We ran DFT-LDA on a two-dimensional (2D) nanosheet of PdSe$_6$I$_2$ (P$\bar{1}$, No. 2) (1L nanosheet) and found that its ionisation energy is 5.6 eV.
We ran r2SCAN meta-GGA on a two-dimensional (2D) nanosheet of GeTe (remark: doubtful) and found that its ionisation energy is 5.6 eV.
We ran DFT-LDA on the (11-20) surface of Ba2H3I (P-3m1) (11.1 Å film) and found that its ionisation energy is 3.6 eV.
We ran DFT-LDA on a sheet of CrGaSe3 (P21/m) (1 layer) and found that its ionisation energy is 5.7 eV.
When a two-dimensional (2D) nanosheet of ordered W$_{0.75}$Mo$_{0.25}$S$_2$ (Pm, No. 6) (thickness of 2 layers) is calculated with HSE06+D3(BJ) (remark: doubtful), the ionisation energy is 5.8 eV.
When the (100) facet of BaMgBiH (barium magnesium bismuth hydride) (P4/nmm, No. 129) (4.7 Å thick) is calculated with HISS, the ionisation energy is 3.5 eV.
We ran PBEsol+D3 on the (001) facet of K$_2$MgH$_4$ (potassium magnesium hydride) (I4/mmm, No. 139) (6.7 Å thick) and found that its ionisation energy is 3.5 eV.
We ran HSE12 on the (100) facet of orthorhombic BaGeO$_3$ (6.8 Å thick) and found that its ionisation energy is 6.7 eV.
When the (101) surface of BeCu2I4 (I-42m) (15.8 Å film) is calculated with HISS+SOC, the ionisation energy is 6.4 eV.
We ran r2SCAN meta-GGA on the (001) facet of BaCuAs (barium copper arsenide) (P2$_1$3, No. 198) (9.9 Å thick) and found that its ionisation energy is 2.9 eV.
We ran GGA-PBEsol on the (11$\bar{2}$0) facet of Sr$_2$PtNiO$_6$ (strontium platinum nickel oxide) (R$\bar{3}$, No. 148) (5.6 Å thick) and found that its ionisation energy is 4.9 eV.
When a sheet of Ge2PtS2Te2 (C2/m) (1 layer) is calculated with rVV10, the ionisation energy is 6.0 eV.
When a sheet of Hf2ZrSe6 is calculated with GGA-PBEsol, the ionisation energy is 5.5 eV.
When a two-dimensional (2D) nanosheet of Hf$_2$SnS$_5$Se (Cm, No. 8) (1L nanosheet) is calculated with mTASK, the ionisation energy is 6.7 eV.
We ran r²SCAN+D3(BJ) on a two-dimensional (2D) nanosheet of ScClI$_2$ (C2/m, No. 12) (thickness of 2 layers) and found that its ionisation energy is 6.6 eV.
We ran GGA-PBEsol on the (110) facet of LaCuO$_3$ (lanthanum copper oxide) (Pbcm, No. 57) (7.6 Å thick) and found that its ionisation energy is 4.2 eV.
When the (100) facet of ordered Rb$_{0.5}$K$_{0.5}$SbS$_2$ (C2, No. 5) (11.4 Å thick) is calculated with HISS, the ionisation energy is 5.5 eV.
When the (100) facet of ZnO (zinc oxide) (I4/m, No. 87) (8.2 Å thick) is calculated with DFT-LDA, the ionisation energy is 5.9 eV. Experiment gives ZnO (P63mc) an ionisation energy of 7.4 eV.
We ran HSE06 hybrid DFT on the (100) facet of Pb$_3$CdS$_4$ (lead cadmium sulfide) (Imm2, No. 44) (8.1 Å thick) and found that its ionisation energy is 5.3 eV.
When the (110) facet of Cs$_3$IrH$_6$ (cesium iridium hydride) (Fm$\bar{3}$m, No. 225) (9.5 Å thick) is calculated with TM, the ionisation energy is 3.1 eV.
When the (010) surface of CuCdAlTe3 (Cm) (8.7 Å film) is calculated with SOGGA, the ionisation energy is 4.9 eV.
When the (110) facet of LaPtAs (lanthanum platinum arsenide) (I4$_1$md, No. 109) (7.4 Å thick) is calculated with r²SCAN+SOC, the ionisation energy is 3.6 eV.
We ran HSE06 hybrid DFT on the (11-20) surface of NiAs-type AlP (P63/mmc) (7.2 Å film) and found that its ionisation energy is 6.2 eV.
We ran HSE06 hybrid DFT on the (010) facet of Ag$_2$HgGeS$_3$Te (Cm, No. 8) (12.0 Å thick) and found that its ionisation energy is 6.3 eV.
We ran optB88-vdW on the (100) facet of LaHS$_2$ (P2$_1$/m, No. 11) (15.6 Å thick) and found that its ionisation energy is 5.6 eV.
When the (010) facet of MgHg$_2$SeTe$_2$ (Cm, No. 8) (9.0 Å thick) is calculated with LAK, the ionisation energy is 5.6 eV.
When a sheet of WSTe is calculated with r2SCAN meta-GGA, the ionisation energy is 5.1 eV.
We ran GGA-PBEsol on the (11$\bar{2}$0) facet of KHS (R3m, No. 160) (12.3 Å thick) (remark: doubtful: this method may have relaxed the cell to another structure than the given one) and found that its ionisation energy is 4.8 eV.
When the (001) facet of SnHgS$_2$ (tin mercury sulfide) (P$\bar{1}$, No. 2) (9.2 Å thick) is calculated with r²SCAN+SOC, the ionisation energy is 6.3 eV.
When the (110) facet of BaCaZnAs$_2$ (barium calcium zinc arsenide) (Cmc2$_1$, No. 36) (8.4 Å thick) is calculated with TM, the ionisation energy is 3.1 eV.
When the (010) facet of ZnBi$_2$O$_4$ (zinc bismuth oxide) (C2/m, No. 12) (5.1 Å thick) is calculated with BEEF-vdW, the ionisation energy is 5.2 eV.
When the (001) facet of cubic ZnO$_2$ (7.3 Å thick) is calculated with r2SCAN meta-GGA, the ionisation energy is 5.4 eV.